Calculated properties

thermal ALD of Rh on Rh(211) from Rh(CH2CHCHCH2)Cp, then O2, then H2, doses: 10 Pa for 2 s then 100 Pa for 10 s then 100 Pa for 10 s, with 5 s purges | a mean-field microkinetic model on optB88-vdW//rev-vdW-DF2 (worse than guessing on published processes) (remark: this model missed its lab check; every site acts as a step edge in the model; the precursor already loosens a ligand as it lands; the model has no sink for the precursor's carbon, so any that stays limits growth; saturation is unsure, as dense layers rebuild the surface; no growth of Rh; that may be false, as this functional puts deposition too far uphill) | net Rh growth per cycle (100 °C) 0.00 atoms/nm²